AuInSe₂ [P3m1, No. 156] was studied in DFT-PBE (remark: doubtful), where its unit-cell edge length c equals 7.186 Å.
Within DFT-PBE, In5P3As2 [I-4m2] (+0.5% uniaxial strain along [100]) is found to have a unit-cell edge length c of 30.13 Å, a mass density of 4.888 g/cm3, a mean nearest-neighbour distance of 2.609 Å, a shortest P nearest-neighbour distance of 2.595 Å, a longest P bond length in the first coordination shell of 2.601 Å and an average strain perpendicular to the loading direction of -0.133 %.
V₅B₂Si T2 phase (+2.4% [100] uniaxial strain) was studied in DFT-r2SCAN, where its unit-cell edge length c equals 10.65 Å, its mass density equals 5.612 g/cm3, its mean nearest-neighbour distance equals 2.178 Å, its shortest Si nearest-neighbour distance equals 2.460 Å, its longest Si bond length in the first coordination shell equals 2.662 Å and its average strain perpendicular to the loading direction equals -0.441 %. In the lab, unstrained V5B2Si (T2, I4/mcm) shows a = 5.81, c = 10.79 Å (X-ray powder diffraction).
CuInSSe [R3m, No. 160] (+1% [112̄0] uniaxial strain) was studied in DFT-PBE, where its unit-cell edge length c equals 20.08 Å, its mass density equals 5.094 g/cm3, its mean nearest-neighbour distance equals 2.447 Å, its shortest Se nearest-neighbour distance equals 2.662 Å and its average strain perpendicular to the loading direction equals -0.318 %.
CuHFCl [R3m, No. 160] (+2% isotropic strain within the (0001) plane) was studied in PBE+D3(BJ) (remark: doubtful), where its unit-cell edge length c equals 16.12 Å.
Within DFT-PBE, Al6PAs3Sb2 [P3m1] (-0.8% biaxial strain in the (10-10) plane) is found to have a unit-cell edge length c of 20.28 Å, a mass density of 3.676 g/cm3, a mean nearest-neighbour distance of 2.485 Å, a shortest Al nearest-neighbour distance of 2.383 Å, a longest Al bond length in the first coordination shell of 2.674 Å and a (101̄0) out-of-plane strain of 0.505 %.
Within DFT-r2SCAN, Zr₂CSn MAX phase [P6₃/mmc, No. 194] (+0.8% [112̄0] uniaxial strain) is found to have a unit-cell edge length c of 14.60 Å, a mass density of 7.157 g/cm3, a mean nearest-neighbour distance of 2.509 Å, a shortest Zr nearest-neighbour distance of 2.311 Å, a longest Zr bond length in the first coordination shell of 2.322 Å and an average strain perpendicular to the loading direction of -0.193 %. When unstrained Zr2CSn (211 MAX phase, P63/mmc) is measured, the density is 7.16 g/cm³ (theoretical density from lattice parameters). When unstrained Zr2CSn (P63/mmc) is measured, a = 3.36, c = 14.6 Å.
Co₂AlPb₂ [P3̄m1, No. 164] (+1% isotropic strain within the (0001) plane) was studied in DFT (LDA) (remark: doubtful), where its unit-cell edge length c equals 6.465 Å.
Sb₂Te₃ [R3̄m, No. 166] (+4.5% [112̄0] uniaxial strain) was studied in PBE+D3(BJ), where its unit-cell edge length c equals 29.30 Å, its mass density equals 6.524 g/cm3, its mean nearest-neighbour distance equals 3.032 Å, its shortest Te nearest-neighbour distance equals 3.001 Å, its longest Te bond length in the first coordination shell equals 3.173 Å and its average strain perpendicular to the loading direction equals -1.496 %. Experiment gives unstrained Sb2Te3 (R-3m) a density of 6.57 g/cm³. Experiment gives unstrained Sb2Te3 (tetradymite, R-3m) a = 4.25, c = 30.3 Å (298 K).
Within DFT-PBE, Mo3InSe3 [P63/m] (+1.5% uniaxial strain along [11-20]) is found to have a unit-cell edge length c of 4.512 Å, a mass density of 6.548 g/cm3, a mean nearest-neighbour distance of 2.740 Å, a shortest Se nearest-neighbour distance of 2.622 Å, a longest Se bond length in the first coordination shell of 2.712 Å and an average strain perpendicular to the loading direction of -0.431 %. Experimentally, unstrained Mo3InSe3 (P63/m) has c = 4.497 Å.
Within DFT-PBEsol, Hf₂ZrTiO₈ [P4̄2m, No. 111] (-0.75% [100] uniaxial strain) is found to have a unit-cell edge length c of 5.047 Å, a mass density of 8.178 g/cm3, a mean nearest-neighbour distance of 1.983 Å, a shortest Ti nearest-neighbour distance of 1.860 Å, a longest Ti bond length in the first coordination shell of 1.860 Å and an average strain perpendicular to the loading direction of 0.208 %.
CuZn₂O₃ [I4̄m2, No. 119] was studied in DFT-PBEsol (remark: doubtful), where its unit-cell edge length c equals 13.74 Å.